Task: estimate the HSE06 result for the (010) surface of Pd4Ni2Ge2Si in Amm2 (10.9 Å film).
Answer: work function 4.57 eV

Q: What does HSE06 give for CsKPb2Bi2 in Cm, no. 8?
A: The density of states within about 0.4 eV of the Fermi level is 0.061 states/eV per atom.

Q: What does r2SCAN give for ScPtZn in P-62m, no. 189?
A: The lattice constant a is 7.019 Å, the lattice constant c is 3.643 Å, the density is 9.790 g/cm³, the mean distance to the nearest neighbour is 2.669 Å and the mean distance from Sc to its 11 nearest neighbours is 2.940 Å.

Q: What does HSEsol give for BaAuSb in P6_3/mmc, no. 194 (remark: doubtful)?
A: The calculated widest gap near the Fermi level is 0.257 eV and the calculated gap between filled and empty levels is 0.257 eV.

Task: estimate the LDA result for a film with its surfaces parallel to the (100) planes of MgLa2Ga2 (approximately 8 Å thick, indexed in the ordered unit cell, with Al on the outermost Ga sites).
Answer: density of states within about 0.2 eV of the Fermi level 1.358 states/eV per atom

Task: estimate the r2SCAN+SOC result for Sn on the Si site (site 7 of 11) in Si11C3 in Cm, no. 8 (substitution level 1/33).
Answer: density of states within about 0.4 eV of the Fermi level 0.136 states/eV per atom

Q: What does LDA give for the (110) facet of VNi in P4/mmm, no. 123 (t_film = 5.3 Å)?
A: The density of states within about 0.2 eV of the Fermi level is 1.121 states/eV per atom.

Task: estimate the PBEsol result for a neutral La vacancy (14-fold site) in La3YGa4 in P4/mmm (32-atom cell).
Answer: density of states within about 0.4 eV of the Fermi level 0.741 states/eV per atom

Task: estimate the HISS result for the (110) facet of Fe3RhCo2 in P4/mmm, no. 123 (t_film = 4.0 Å).
Answer: magnetic moment 2.48 μB/atom

Q: What does optB88-vdW give for Nb on the In site in Bi2Te3-type In2Te3 (substitution level 1/14) (remark: doubtful: it includes the strain energy of another functional's geometry)?
A: The substitution energy is -0.04 eV.

Task: estimate the r2SCAN+D3(BJ)-ATM result for the (11-20) surface of KLaS2 in R-3m (10.6 Å film).
Answer: electron affinity 1.94 eV

Q: What does HSE06 give for ScPdAu4 in C2/m, no. 12?
A: The density of states within about 0.2 eV of the Fermi level is 0.344 states/eV per atom.

Task: estimate the r2SCAN result for the (11-20) facet of Co2Pt2Ni3 in R3m, no. 160 (t_film = 3.9 Å).
Answer: magnetic moment 1.09 μB/atom

Task: estimate the r2SCAN result for Co4Pt in I4/m, no. 87.
Answer: calculated band gap 0.00 eV

Task: estimate the HSE06 result for Sn on the Ti site in Ti2C in I4_1/amd, no. 141 (substitution level 1/16).
Answer: density of states within about 0.4 eV of the Fermi level 0.347 states/eV per atom

Q: What does r2SCAN give for neutral antisite Sr on the Ba sublattice in BaSrAl4 in F-43m, no. 216 (24-atom host supercell)?
A: The mean outward shift of the defect site's first shell of neighbours is -0.028 Å and the largest shift of a host atom is 0.046 Å.

Q: What does vdW-DF2 give for In on the Mg site in MgHgSi2P4 in I-4, no. 82 (substitution level 1/8)?
A: The calculated widest gap near the Fermi level is 1.583 eV and the calculated gap between filled and empty levels is 0.000 eV.

Q: What does r2SCAN give for Cs2Rb2OBr2 in I4/mmm, no. 139?
A: The formation energy is -1.71 eV/atom.

Task: estimate the HISS result for the (010) facet of Rb2MgZn2Se4 in C2/m, no. 12 (t_film = 6.0 Å).
Answer: calculated band gap 1.81 eV

Q: What does r2SCAN+SOC give for Sr6LiMgPd6 in C2/m, no. 12 (remark: doubtful: it includes the strain energy of another functional's geometry)?
A: The energy of mixing from Sr3MgPd3 and Sr3LiPd3 in the Cmcm structure is -1.288 meV/atom.

Q: What does r2SCAN give for the (11-20) surface of ScInAl2N4 in P3m1 (5.0 Å film)?
A: The calculated band gap is 1.31 eV.

Task: estimate the r2SCAN result for Na2AcBiSe4 in P2/m, no. 10.
Answer: lattice constant a 7.452 Å, lattice constant b 4.362 Å and lattice constant c 7.523 Å

Q: What does HSE06 give for the (010) surface of In4AlP2As3 in Cm (8.4 Å film)?
A: The electron affinity is 3.72 eV.

Q: What does r2SCAN+D4+SOC give for As on the P site (site 6 of 6) in InGa2P3 in Pm, no. 6 (substitution level 1/12)?
A: The calculated widest gap near the Fermi level is 1.398 eV and the calculated gap between filled and empty levels is 1.398 eV.